Simulation summary

At the HSE06 on r²SCAN geometries level, an O atom (bonded to 1 Ga and 2 Zn; 3.10 Å from the defect) at interstitial H (charge -1; as H on metal; nearest metals Zn at 1.6 Å, Zn at 1.7 Å, Zn at 2.9 Å, In at 2.9 Å and Ga at 3.0 Å) in amorphous In-Ga-Zn oxide (In:Ga:Zn = 5:1:3) (remark: such values missed their lab check; a learned potential made the glass; usually not the lowest form at this charge; the sign means little, as η is near 1) shows an oxygen-17 quadrupolar coupling C_Q of 5.13 MHz.

At the HSE06 on r²SCAN geometries level, an O atom (bonded to 2 In and 2 Zn; to 2 In and 1 Zn without the defect; 3.44 Å from the defect) at interstitial H (charge -1; as a hydroxyl; nearest metals In at 2.4 Å, In at 2.5 Å, Ga at 2.6 Å, Zn at 2.7 Å and Zn at 2.8 Å) in a-InGaZnO (In:Ga:Zn = 3:1:2) (remark: such values missed their lab check; a learned potential made the glass; metals trap two of the electrons, and in HSE06 such forms are almost never as stable as charge +1) shows an oxygen-17 quadrupolar coupling C_Q of 2.82 MHz.

At the LAK on r²SCAN geometries level, an O atom (bonded to 2 In, 1 Ga and 1 Zn; 2.90 Å from the defect) at an O vacancy (charge 0; the missing O was bonded to 1 In, 1 Ga and 2 Zn; nearest metals Ga at 1.5 Å, In at 1.9 Å, Zn at 2.4 Å, Zn at 2.5 Å and Zn at 3.6 Å) in underdense amorphous InGaZnO$_{4}$ of density 5.24 g/cm³ (remark: such values missed their lab check; a learned potential made the glass) shows an oxygen-17 quadrupolar coupling C_Q of -1.98 MHz.

According to HSE06 on r²SCAN geometries, an O atom (bonded to 1 In, 1 Ga and 2 Zn; 2.59 Å from the defect) at interstitial H (charge +1; as a hydroxyl; nearest metals Zn at 2.5 Å, Zn at 2.5 Å, Zn at 2.5 Å, In at 2.6 Å and Zn at 3.1 Å) in amorphous In-Ga-Zn oxide (In:Ga:Zn = 1:3:6) (remark: such values missed their lab check; a learned potential made the glass) has an oxygen-17 quadrupolar coupling C_Q of -3.49 MHz.

At the LAK on r²SCAN geometries level, an O atom (bonded to 2 In, 1 Ga and 1 Zn; 3.24 Å from the defect) at an O vacancy holding two H (charge +2; as one H on metal and a hydroxyl; the missing O was bonded to 3 In; nearest metals In at 1.8 Å, In at 2.5 Å, In at 2.7 Å, Zn at 3.3 Å and In at 3.5 Å) in a-InGaZnO (In:Ga:Zn = 3:1:1) (remark: such values missed their lab check; a learned potential made the glass; the sign means little, as η is near 1) shows an oxygen-17 quadrupolar coupling C_Q of 2.22 MHz.

According to r2SCAN, an O atom (bonded to 2 In and 2 Zn; 3.15 Å from the defect) at interstitial H (charge +1; as a hydroxyl; nearest metals Zn at 2.3 Å, In at 2.6 Å, In at 2.7 Å, In at 2.8 Å and In at 2.8 Å) in amorphous In-Zn-O with In:Zn = 2:1 (remark: such values missed their lab check; a learned potential made the glass) has an oxygen-17 quadrupolar coupling C_Q of 1.46 MHz and a η$_{Q}$ of 0.79.

According to LAK on r²SCAN geometries, an O atom (bonded to 4 In; 2.33 Å from the defect) at an O vacancy holding two H (charge +2; as one H on metal and a hydroxyl; the missing O was bonded to 4 In; nearest metals In at 2.0 Å, In at 2.3 Å, In at 2.4 Å, In at 3.0 Å and In at 3.7 Å) in In$_{2}$O$_{3}$ in the amorphous phase (remark: such values missed their lab check; a learned potential made the glass) has an oxygen-17 quadrupolar coupling C_Q of 4.52 MHz.

According to HSE06 on r²SCAN geometries, an O atom (bonded to 1 In and 3 Zn; 2.87 Å from the defect) at interstitial H (charge -1; as a hydroxyl; nearest metals Zn at 2.4 Å, Zn at 2.4 Å, Zn at 2.6 Å, Zn at 2.8 Å and Zn at 2.9 Å) in amorphous In-Zn oxide (In:Zn = 1:5) (remark: such values missed their lab check; a learned potential made the glass; it may ionize in a larger cell; metals trap two of the electrons, and in HSE06 such forms are almost never as stable as charge +1; includes a lasting rearrangement of the glass) has an oxygen-17 quadrupolar coupling C_Q of -2.47 MHz.